1. bare Rh(111), ordered monolayer of the carboxylic acid C13H23F3O2 (R-COOH → RCOO* + ½ H2, R = 12,12,12-trifluorododecyl): rev-vdW-DF2 (remark: this kind of calculation missed its lab check) grafting density σ with minimum energy per molecule (σ = 3.22, 4.02 or 4.6) 4.02 molecules/nm²
2. Al2O3 on InGaZn4O7 (both amorphous), O atom (bonded to 1 H at 0.97 Å, 2 Zn at 1.99 to 2.05 Å and 1 In at 2.22 Å; bonded to the added H; 6.7 Å into the amorphous InGaZn4O7 from the other interface) at interstitial H (charge +1; 6.9 Å into the amorphous InGaZn4O7 from the interface) in a stack: HSE06 (remark: one small model of the interface; atoms move off their sites) IAO-derived net atomic charge q(O) in the ground state -0.97 e
3. step C2H5* → CH3* + CH2* on the (131) surface of C54-TiSi2 (a < b < c) with Si/Ti termination: RPBE//rev-vdW-DF2 barrier height from the adsorbed reactant to the transition state 1.26 eV
4. hexagonal La2O3 [P-3m1], C on O's site, net spin 0 μB at charge +4 and 1 μB at charge +3, in a metastable form at charge +4: DD-r2SCAN (remark: one charge is never the lowest (negative U); such values missed their lab check) Franck–Condon energy E_FC in final charge state +4, from the ground-state geometry of initial charge state +3 1.38 eV, S (q = +4, from the q = +3 geometry) 41, effective phonon energy ħΩ in charge state +4, along the +4/+3 configuration coordinate 30 meV, Franck–Condon energy E_FC in final charge state +3, from the ground-state geometry of initial charge state +4 1.32 eV, S (q = +3, from the q = +4 geometry) 42, effective phonon energy ħΩ in charge state +3, along the +4/+3 configuration coordinate 27 meV
5. a free-standing (100) film of 8 cation layers cut from tetragonal (P42/nmc) Hf0.5Zr0.5O2, indexed on a 3.6 × 3.6 × 5.2 Å cell, Hf and Zr in alternate planes, with 3 × (O replaced by 2 F) on each face per 37 Å² cell: r2SCAN+rVV10 (remark: not checked against measurements; it may have no barrier to the lower form; only metastable) unsigned cation–anion polar displacement along the film normal at mid-thickness 0.024 angstrom
6. H/Si(100)-(2×1) with H-Si-Si-H dimers, etch step (*Si)2(*SiH)Si• + Cl2(g) → (*Si)2(*SiH)SiCl + Cl(g) (the dangling bond taking Cl from Cl2), 1.18 nm² surface cell: transition-state theory on rev-vdW-DF2//r2SCAN+rVV10 (remark: r2SCAN+rVV10 missed its lab check on barriers; semilocal DFT tends to lower or remove radicals' barriers; without the halogen atom's spin-orbit coupling) log10 reaction rate (s⁻¹ per free site, from gas, 1 Torr, 600 °C) 4.4
7. the reaction HCl* → Cl* + H* on Si-terminated NiSi2(111) precovered with 15.6 Ni per nm², 1.15 nm² cell: r2SCAN+rVV10//rev-vdW-DF2 (remark: the same calculation in rev-vdW-DF2 missed its lab check on clean surfaces' barriers; it binds differently on the clean surface) difference in gas-referenced transition-state energy between the covered and clean surfaces (covered − clean) -0.49 eV
8. first transition state for breaking the Si-N bond between Si(OH)3 and NHSi(OH)3 (SiN cluster model) by HF together with H3PO4 in aqueous solution, 3 further explicit waters, etchant at 1 mol/L, its parts already together, associative path; at this point: Si-F forms and 2 H transfers: B3LYP-D4/C-PCM Si(central)–N(leaving) bond length 1.888 angstrom, imaginary frequency magnitude 240 1/cm, length of the forming Si–F bond 2.260 angstrom, angle between the forming bond and the leaving-group bond 174 °
9. interstitial H near the interface of Al2O3 on Si(001), 0.0 Å into the amorphous Al2O3 from interface 2, the lower (001) face of Si against Al2O3, bonded to 1 Si at charge +1, bonded to 1 Si at charge -1: TASK (remark: one site in one model; one charge is only metastable; its rebonding leaves an atom further out short of a bond; the same calculation in HSE06 missed its lab check) (0/-1) charge transition level above the Si VBM -0.98 eV
10. bare (111)-oriented palladium surface, ordered monolayer of the thiol C4H10S (R-SH → RS* + ½ H2, R = butyl), molecular coverage 3.81 nm⁻², 1 per periodic cell: r2SCAN+rVV10 on rev-vdW-DF2 geometries (remark: this kind of calculation missed its lab check; r2SCAN+rVV10's magnetism here may be an artefact; such changes were mostly too negative) work function shift ΔΦ on coating -1.53 eV
11. SiI3-elimination step cyclo[C(CH3)(SiI3)CHCHCHCH]* → (MeCp)* + SiI3* on an Si-terminated ZrSi2(021) slab (cell axes ordered c < a < b): optB88-vdW//rev-vdW-DF2 (remark: the same calculation in rev-vdW-DF2 missed its lab check) barrier height from the adsorbed reactant to the transition state 0.95 eV, transition-state energy relative to the gas-phase reactant -0.36 eV
12. O-precovered Ru(0001) (0.25 ML, hcp sites, 2×2), Si atom (bonded to 2 F, and to O and Ru of the surface) of intact adsorbed SiF2, adsorbate coverage of 0.99 per nm²: PBEsol ΔSCF on r2SCAN+rVV10 geometries (remark: its lab check passed, but had no case like this; a bond of the surface opens) Si 2p3/2 core-level binding energy (CLBE, Fermi-level reference, aligned to one measured peak) 100.87 eV